{"formula": "(100) AgHg2AlS4 surface", "sg": "I-42m", "case": "terminated by 2 S over AgHg2Al, from the bulk band edges", "xc": "HSE06", "ionisation energy [eV]": 7.11}